Simulation summary

With r²SCAN, we obtain for a (010)-oriented IrCoNiAl3 surface (Amm2) (thickness t = 8.2 Å) a total magnetic moment per atom of 0.17 μB/atom.
Calculations on a (111)-oriented Tl2ReCl6 surface (Fm-3m) (thickness t = 11.2 Å) with HISS (remark: not the ground state) yield a total magnetic moment per atom of 0.33 μB/atom.
With PBEsol+SOC, we obtain for a (0001)-oriented surface of NpBr3 (neptunium(III) bromide) (P6_3/m) (thickness t = 6.5 Å) a total magnetic moment per atom of 0.92 μB/atom.
With PBEsol+D3(BJ)-ATM, we obtain for a (100)-oriented U2Pt2In surface (P4/mbm) (thickness t = 7.7 Å) (remark: not the ground state) a total magnetic moment per atom of 0.94 μB/atom.
With HSE, we obtain for Ti4SnTe8 (F-43m) a total magnetic moment per atom of 0.15 μB/atom.
With r²SCAN, we obtain for the (100) surface of CoPdNi (C2/m) (5.3 Å film) a total magnetic moment per atom of 1.08 μB/atom.
With vdW-DF-cx, we obtain for a (010)-oriented MnCu2Zn6 surface (C2/m) (thickness t = 5.7 Å) (remark: not the ground state) a total magnetic moment per atom of 0.40 μB/atom.
Calculations on a (100)-oriented CsCuF3 surface (P4/mbm) (thickness t = 6.4 Å) with PBEsol+SOC yield a total magnetic moment per atom of 0.04 μB/atom.
With HISS, we obtain for PrGeSi (Imma) (remark: doubtful: the cells may differ in a second way, such as a distortion that only some of them made, so their differences needn't come from the stated change) a total magnetic moment per atom of 0.67 μB/atom.
Calculations on a thin film exposing the (110) face of GdHg (about 13 Å thick, with lanthanum in place of the outermost gadolinium) with r²SCAN yield a total magnetic moment per atom of 2.39 μB/atom.
With vdW-DF-cx, we obtain for the (11-20) surface of CoAuIn (P3m1) (4.4 Å film) a total magnetic moment per atom of 0.51 μB/atom.
With r²SCAN, we obtain for a (11-20)-oriented Co2Ni7 surface (P-31m) (thickness t = 4.2 Å) a total magnetic moment per atom of 1.09 μB/atom.
Calculations on a (101)-oriented Ti3Pd2 surface (P4/mmm) (thickness t = 5.6 Å) with GGA-PBEsol yield a total magnetic moment per atom of 0.21 μB/atom.
Calculations on Ru4Co3Au2 (Fmm2) with GGA-PBEsol (remark: not the ground state) yield a total magnetic moment per atom of 0.37 μB/atom.
Calculations on a sheet of VPt2S4Te2 (C2/m) (1 layer) with LDA (remark: doubtful) yield a total magnetic moment per atom of 0.13 μB/atom.
With HSEsol, we obtain for a (11-20)-oriented Mn2IrN surface (P-6m2) (thickness t = 4.0 Å) a total magnetic moment per atom of 2.06 μB/atom.
Calculations on Rb2NiBr5 (I4mm) with GGA-PBEsol yield a total magnetic moment per atom of 0.12 μB/atom.
Calculations on Mn2Cu2N (P4/mmm) with LDA yield a total magnetic moment per atom of 1.33 μB/atom.
With HISS, we obtain for Co2Pt2Cu3 (C2/m) a total magnetic moment per atom of 0.74 μB/atom.
Calculations on TiNi8 (I4/mmm) with GGA-PBEsol yield a total magnetic moment per atom of 0.22 μB/atom.
With r²SCAN, we obtain for MnNiGe (Cmcm) a total magnetic moment per atom of 1.29 μB/atom.
With r2SCAN+rVV10, we obtain for a (110)-oriented Cs2CrF6 surface (Fm-3m) (thickness t = 12.6 Å) a total magnetic moment per atom of 0.22 μB/atom.
Calculations on Ti3CrN4 (Cmmm) with GGA-PBEsol yield a total magnetic moment per atom of 0.14 μB/atom.
With HISS, we obtain for a (11-20)-oriented Mn2ZnC surface (R-3m) (thickness t = 5.6 Å) a total magnetic moment per atom of 1.65 μB/atom.
Calculations on a (111)-oriented L12 CoPt3 surface (thickness t = 11.1 Å) with GGA-PBEsol yield a total magnetic moment per atom of 0.72 μB/atom.
With vdW-DF-C09, we obtain for MnPdAl2 (P4/mmm) a total magnetic moment per atom of 0.49 μB/atom.
Calculations on a two-dimensional crystal of UO2Br (Cmcm) (2 ML) with TASK yield a total magnetic moment per atom of 0.25 μB/atom.
With r²SCAN, we obtain for a (100)-oriented MnAu2Ag surface (I-4m2) (thickness t = 6.0 Å) a total magnetic moment per atom of 1.17 μB/atom.
Calculations on the (110) surface of Ga2V2O7 (C2/m) (4.9 Å film) with GGA-PBEsol yield a total magnetic moment per atom of 0.18 μB/atom.
Calculations on a (001)-oriented MnAl2Ge surface (Cmcm) (thickness t = 3.9 Å) with HSE yield a total magnetic moment per atom of 0.43 μB/atom.
Calculations on the (100) surface of Pu2Rh2In (P4/mbm) (3.7 Å film) with r²SCAN yield a total magnetic moment per atom of 2.15 μB/atom.
Calculations on TlMnVCl6 (P312) with GGA-PBEsol yield a total magnetic moment per atom of 0.78 μB/atom.